Simulation summary

According to PBEsol on HSE06 geometries, an O vacancy neighboring N on the O site (VO–NO) in OZn (charge 0, spin 1/2, about Cs symmetry, nucleus: O with 4 Zn at 1.95 to 1.99 Å, 1.95 Å from the atom with the most spin, mean of 2 alike) (remark: this charge is never the stable one) has an isotropic ¹⁷O hyperfine coupling a of -21.6 MHz, an axial ¹⁷O hyperfine coupling b (A∥ = a + 2b) of -3.68 MHz, a quadrupole coupling eQVzz/h of ¹⁷O of -0.80 MHz and a net spin on the atom (in its Voronoi cell) of 0.027 electrons. At the transition-state theory on r2SCAN+rVV10 level, the etch step (*O)Si(CH3)3 + HCl(g) → *OH + SiCl(CH3)3(g) (HCl breaking the last Si-O back bond) on α-cristobalite SiO2(101) with 2.4 OSiMe3 and 2.4 OH per nm² (1.63 nm² cell) (remark: this method missed its lab check on barriers) shows a log10 of the rate of crossing the barrier in s⁻¹ (from the gas at 1 Torr, per free site, 25 °C) of -20.6, a log10 of the rate of crossing the barrier in s⁻¹ (from the gas at 1 Torr, per free site, 250 °C) of -10.9, a log10 of the rate of crossing the barrier in s⁻¹ (from the gas at 1 Torr, per free site, 600 °C) of -5.7, a log10 of the rate constant of crossing the barrier in s⁻¹ (from the adsorbed state, 25 °C) of -18.2, a log10 of the rate constant of crossing the barrier in s⁻¹ (from the adsorbed state, 250 °C) of -5.3 and a log10 of the rate constant of crossing the barrier in s⁻¹ (from the adsorbed state, 600 °C) of 1.5. At the LDA level, polar orthorhombic (Pca21) Hf0.5Zr0.5O2 with Ba on 3.12% of the cation sites and compensating vacancies on 1.56% of the O sites (stress-free, one quasi-random Zr16Hf15BaO63 cell, uniform polarization reversal with oxygen crossing the cation planes, through Pbcm) (remark: not checked against measurements) shows a switching barrier of 141.4 meV per formula unit, an energy of the reversed state relative to the start, with the dopants left in place of 0.5 meV per formula unit and a spontaneous polarization (half the charge switched along c) of 63.8 μC/cm². According to HSE06 on r2SCAN geometries, an In atom (bonded to 6 O at 2.13 to 2.42 Å) in In2O3 with an amorphous structure (melt-quench model no. 3, without defects) (remark: such values missed their lab check, which had only other elements; a learned potential made the glass) has a quadrupole coupling C_Q of ¹¹⁵In of 140 MHz. According to LAK on r2SCAN geometries, an O atom (bonded to 2 In and 2 Ga; to 2 In and 1 Ga without the defect; 3.55 Å from the defect) at interstitial H (charge +1; as a hydroxyl; nearest metals Ga at 2.5 Å, In at 2.7 Å, In at 2.8 Å, Ga at 3.1 Å and In at 3.1 Å) in InGaZnO4 with an amorphous structure (remark: such values missed their lab check; a learned potential made the glass) has a quadrupole coupling C_Q of ¹⁷O of 3.59 MHz. At the transition-state theory on PBE0-D3(BJ) level, the gas-phase reaction AlMe2(NMe2) → AlHMe2 + MeN=CH2 (remark: not checked against measurements; the saddle lies below the separated products) shows a log10 of the high-pressure rate constant in s⁻¹ (200 °C) of -4.5, a log10 of the high-pressure rate constant in s⁻¹ (300 °C) of -1.4 and a log10 of the high-pressure rate constant in s⁻¹ (400 °C) of 0.9. At the HSE06 level, titanium on the hafnium site near the interface of a-HfO2 on a-SiO2 (a-HfO2 side, 0.4 Å from interface 2, site with 7 O nearest neighbors) (remark: one site in one model; not converged with the cell's size; this method missed its lab check) shows an effective correlation energy U (charge -1) of 1.48 eV. According to HSE06 on r2SCAN+rVV10 geometries, yttrium-doped GaN, hexagonal BN-like polymorph with planarity enforced, 16.7% cation-site doping (+2% biaxial strain relative to the wurtzite phase's (0001) plane, one Ga40Y8N48 SQS cell) (remark: this method missed its lab check) has a computed band gap (counting any defect levels) of 2.6 eV. At the ωB97X-D3(BJ) level, the gas-phase proton-transfer reaction TaF5 + H2O2 → Ta(OOH)F4 + HF shows a Ta-F distance (reacting bond in the first reactant) of 1.85 Å, a Ta-F Mayer bond order (reacting bond in the first reactant) of 1.07, a Hirshfeld charge on the Ta in the first reactant of 1.04 e, a H-O distance (reacting bond in the second reactant) of 0.97 Å and a H-O Mayer bond order (reacting bond in the second reactant) of 0.98. According to r2SCAN, an In atom (bonded to 6 O; to 5 O without the defect; 3.48 Å from the defect) at an O vacancy (charge +2; the missing O was bonded to 1 In and 2 Ga; nearest metals Ga at 2.3 Å, Ga at 2.4 Å, In at 2.4 Å, Ga at 3.1 Å and Ga at 3.1 Å) in amorphous In-Ga mixed oxide with a molar In-to-Ga ratio of 2:1 (remark: such values missed their lab check, which had only other elements; a learned potential made the glass; the structure isn't a minimum in HSE06; includes a lasting rearrangement of the glass) has a quadrupole coupling C_Q of ¹¹⁵In of -197 MHz and a field-gradient asymmetry η of 0.33. According to PBEsol ΔSCF on r2SCAN+rVV10 geometries, a Cl atom (bonded to Al of the surface) of reacted HCl (split into Cl (on Al) and H (on Al)) on bare Al(111) surface (areal coverage of 0.91 per square nanometer) (remark: not checked against measurements; other products may be lower) has a core-level Cl 2p3/2 binding-energy shift (relative to Cl bonded to H in gaseous HCl, after adding the adsorbate-free surface's work function) of -5.12 eV. At the ωB97M-V/SMD//B3LYP-D4 level, the reaction of water with Si(OH)3–CH2SiH3 (model compound for SiC or SiCO) that cleaves the Si–C linkage in aqueous solution (associative route in pure H₂O, 4 explicit waters in addition to the reactants) (remark: this method missed its lab check) shows a Gibbs energy barrier at 25 °C (largest rise from the reactants or any minimum reached first) of 181.7 kJ/mol and a log10 of the Eyring rate per bond in s⁻¹ (25 °C, in pure water) of -19.0. According to r2SCAN+rVV10, wurtzite Al0.67Sc0.33N:Zn (18.8% of cation sites) with compensating N vacancies (6.25% of N sites) (fully relaxed, single Al23Sc16Zn9N45 SQS) (remark: not checked against measurements) has a lattice constant a of 3.335 Å and a lattice constant c of 4.963 Å. At the r2SCAN-D4//ωB97X-D3(BJ) level, the gas-phase dissociative ionization e⁻ + GeMeCl2 → GeCl2⁺ + CH3 + 2 e⁻ (remark: not checked against measurements) shows a thermochemical threshold energy at 0 K of 11.23 eV. At the DD-PBE0 on HSE06 geometries level, a Si vacancy neighboring N on the C site (VSi–NC) in 4H-CSi (P63mc) (4H phase, -1 charge state, spin-1 state, on the C h site and the Si k site, near-Cs symmetry) shows a net spin on all the C atoms of 1.88 electrons, a net spin on all the N atoms of 0.00 electrons and a net spin on all the Si atoms of 0.12 electrons. According to ωB97X-D3(BJ), the reactant adduct in the vapor-phase protolysis step Al(CH3)2Cl + HCOOH → Al(HCOO)(CH3)Cl + CH4 (spin-zero state) has an entropy at 298 K and 1 bar relative to the separated reactants of -174.3 J/(mol K), a Cl-H distance (additional bond between the two reactants) of 1.98 Å, a Cl-H Mayer bond order (additional bond between the two reactants) of 0.20 and a total Hirshfeld charge on the first reactant's atoms of -0.20 e.